Within r²SCAN, monoclinic Sn₂Si₂SO₇ [No. 8] is found to have an a of 9.094 angstrom, a lattice constant b of 6.644 angstrom, a c-axis lattice parameter of 6.152 angstrom, a ρ of 4.746 g cm⁻³, a mean nearest-neighbour distance of 1.731 angstrom and an average nearest-neighbor distance around Sn (CN = 7) of 2.238 angstrom. Within LDA, Pt substituting for Ni in NiCoSi4 [R-3m] (1 in 4) is found to have a density of states N(E) averaged over approximately E_F ± 0.4 eV of 0.217 states/eV per atom. Within GGA-PBE, a two-dimensional crystal of trigonal ordered InSe₀.₅S₀.₅ [No. 164] (1 ML) (remark: doubtful) is found to have a VBM depth below vacuum of 6.4 eV. orthorhombic Al₃P₂As [No. 44] was studied in r²SCAN, where its a equals 3.917 angstrom, its lattice constant b equals 11.75 angstrom and its c-axis lattice parameter equals 5.538 angstrom.